First-principles data

We ran PBE+D3(BJ) on hexagonal ZrWS₄ (No. 187) ((0001)-plane biaxial strain: +1.5%) (remark: doubtful: the k-mesh, or the interpolation on it, may be too coarse) and found that its density of states within about 0.2 eV of the Fermi level is 0.191 states/eV per atom.
When monoclinic Nb₂Ta₂CN₃ (No. 8) (under uniaxial strain of -1.5% in the [100] direction) is calculated with r²SCAN, the density of states within about 0.2 eV of the Fermi level is 0.301 states/eV per atom, the energy relative to the unstrained cell is 2.459 meV/atom and the uniaxial stress, positive in tension is -4.702 GPa.
We ran GGA-PBE on AuCu3Ge4 (P2/m) and found that its density of states within about 0.2 eV of the Fermi level is 0.347 states/eV per atom.
When CrPtTe4 (P-3m1) is calculated with SCAN, the density of states within about 0.2 eV of the Fermi level is 0.264 states/eV per atom, the spin polarisation near the Fermi level is 6.28 % and the largest spin moment on one atom is 3.241 μB.